r²SCAN+rVV10 predicts that HfCp2Me2 adsorbed on Ru(0001), with a quarter layer of O in hcp hollows (2×2) (coverage 0.99 per nm², intact) (remark: at best metastable, as a reacted form is lower in r2SCAN+rVV10) has a shortest bond from adsorbate C to surface Ru of 2.15 Å, a largest Δr(Hf–C) upon adsorption of 0.107 Å and a largest Δr(C–H) upon adsorption of 0.017 Å.